C34H42N6NiS4 (P-1, triclinic); r2SCAN+D3(BJ); calculated band gap 0.6 eV
AlGaSe2Te (R3m, rhombohedral); r2SCAN+D3(BJ); calculated band gap 0.4 eV
kesterite-type copper zinc silicon sulfide, on the lattice of Cu2ZnGeS4; AM05; mean electron effective mass 0.20 m_e
Mg2SbPO6 (Cmcm, orthorhombic); HSE12s; calculated band gap 4.7 eV
cobalt diselenide (C2/m, monoclinic), at 3 GPa; DFT (r2SCAN); density of states within about 0.2 eV of the Fermi level 0.286 states/eV per atom
Zr8W (I4/mmm, tetragonal), -0.5% biaxial strain in the (001) plane; HSE12; density of states within about 0.2 eV of the Fermi level 1.182 states/eV per atom
HfTaMo2Ge2 (P4mm); DFT (r2SCAN) (remark: doubtful: the cell is unstable against strain in DFT); elastic constant C11 202.9 GPa; elastic constant C12 256.2 GPa; elastic constant C13 124.6 GPa; elastic constant C33 371.9 GPa; elastic constant C44 72.64 GPa
IrCo6Ag5 (Cmmm); SevenNet-l3i5 (machine-learned potential); bulk modulus 150 GPa